Simulation summary

GaZr4N3 (gallium zirconium nitride) (P63/mmc, hexagonal), dilute Zn dopant by DFT (r2SCAN) => Zr-site substitutional solution enthalpy of Zn 1.84 eV, solution energy of Zn on the Zr site at saturation 2.07 eV, relaxation volume of Zn on the Zr site 0.1 Å3